Simulation summary

| Crystal | Case | Method | Remark | Decadic logarithm of the barrier-crossing rate constant in s⁻¹ from the adsorbed state at 25 °C | Decadic logarithm of the barrier-crossing rate constant in s⁻¹ from the adsorbed state at 250 °C | Decadic logarithm of the barrier-crossing rate constant in s⁻¹ from the adsorbed state at 600 °C |
|---|---|---|---|---|---|---|
| amorphous SiO₂ surface with 1.4 free OH/nm² | etch step (*O)SiF3 + HF(g) + HF(g) → *OH + HF(g) + SiF4(g) (HF breaking the last Si-O back bond, with a second HF as the proton's relay; once the site has reacted with 2 HF), at the silicon atom originally bound to fluorine at 1.56, 1.57 and 1.58 Å and to oxygen at 1.59 Å, with the 1.59 Å bond being cleaved, 1.45 nm² slab model | transition-state theory on HSE06-D3(BJ)//r2SCAN+rVV10 | r2SCAN+rVV10 missed its lab check on barriers; a higher saddle may lie on the way; one patch of a glass that a learned potential made; one site of one small amorphous model; the products lie above the transition state; the surface is metastable, as it has a lower form | -6.2 | 1.4 | 5.4 |